{"formula": "bare Ru(0001)", "case": "reaction CoCp(CO)2 → C7H4CoO2* + H* (by C-H scission; CoCp(CO)2 = dicarbonyl(cyclopentadienyl)cobalt) at a full inhibitor layer of butanethiol (bound by BuSH → C4H9S* + ½ H2; 5.7 per nm²), 1.57 nm² cell, gas at 10 Pa", "xc": "transition-state theory on optB88-vdW//r2SCAN+rVV10", "remark": "not checked against measurements; a higher saddle may lie on the way; an unconfirmed saddle; the inhibitors move aside, over an unknown barrier; with estimated vibrations", "log k (base 10, k in s⁻¹) for the surface reaction from the adsorbed state at 250 °C": -18.7}
{"formula": "rutile TiO2 with 1 Zr for Ti in 8 formula units", "case": "(001) film at +2% biaxial strain, space group C2, the ideal rutile cell's axes a ≤ b, single domain at 0 K and fixed strain", "xc": "r2SCAN+rVV10 with PBEsol's Born charges and ε∞", "remark": "this method missed its lab check; functionals disagree on how polar it is; the cell is polar, so this may be a frozen ferroelectric's response; undoped rutile TiO2 comes out much too soft", "⟨εs⟩": 346, "out-of-plane static κ": 184, "zero-frequency relative permittivity along a": 426, "static dielectric tensor component εbb": 426, "static permittivity parallel to the c axis": 184}
{"formula": "Si dangling bond back-bonded to three Si atoms near the Al2O3/Si(001) interface", "case": "0.5 Å into the Si from interface 2, the lower (001) face of Si against Al2O3, total charge 0, reaction: Si• + HF → Si-F + H", "xc": "HISS", "remark": "one path at one site in one model; the released atom ends up bonded, not free; an end point may not be fully relaxed; the path dips below its start; the path dips below its end; the products have a lower arrangement; not checked against measurements", "reaction energy, ΔE [eV]": -0.10}
{"formula": "pair of neutral B and Ne atoms in vacuum", "case": "lowest electronic state located, positive if the negative end points away from Ne", "xc": "scalar-relativistic r2SCAN", "electric dipole moment μ(r = 2 Å) [D]": 1.11, "electric dipole moment μ(r = 2.2 Å) [D]": 0.70, "electric dipole moment μ(r = 2.4 Å) [D]": 0.42, "electric dipole moment μ(r = 2.6 Å) [D]": 0.25}
{"formula": "extra O atom at an interstitial site near the amorphous HfO2/amorphous InGaZn4O7 interface", "case": "3.3 Å into the amorphous InGaZn4O7 from interface 1, bonded to 1 O + 2 Zn at charge 0, bonded to 1 Hf + 3 Zn at charge -2", "xc": "r2SCAN", "remark": "one site in one model; the glass itself may hold the carrier; includes a wider rearrangement of the stack; the defect moves or rebonds away from this site; not converged with the cell's size; its depth differs with its charge; the same calculation in HSE06 missed its lab check", "(0/-2) charge transition level above the a-InGaZn4O7 VBM [eV]": 0.50}
{"formula": "surface reaction CH3O_ads → CH3_ads + O_ads on single-crystal Pt(111)", "xc": "RPBE//rev-vdW-DF2", "activation energy (Ea) relative to the adsorbed reactant state [eV]": 1.43}
{"formula": "SiH4 adsorbate on a clean GaN(10-10) substrate", "case": "undissociated, 1.01 molecules/nm²", "xc": "r2SCAN+rVV10", "remark": "at best metastable, as a reacted form is lower in r2SCAN+rVV10", "surface distortion energy [eV]": 0.04, "adsorbate contribution to the deformation energy [eV]": 0.06, "interaction energy of the strained adsorbate and surface in the distortion/interaction analysis [eV]": -0.60, "adsorption energy contribution from nonlocal vdW correlation [eV]": -0.18, "ΔZPVE upon adsorption [eV]": 0.04, "highest harmonic ν̃ of the adsorbate [cm⁻¹]": 2288}
{"formula": "amorphous InZnO_x (In/Zn = 1/3)", "case": "In atom (bonded to 5 O; 3.18 Å from the defect) at an O vacancy holding two H (charge 0; as two H on metals; the missing O was bonded to 1 In and 3 Zn; nearest metals Zn at 1.9 Å, Zn at 2.1 Å, Zn at 2.2 Å, In at 2.3 Å and Zn at 3.0 Å)", "xc": "LAK on r2SCAN geometries", "remark": "such values missed their lab check, which had only other elements; a learned potential made the glass", "¹¹⁵In C_Q [MHz]": 285}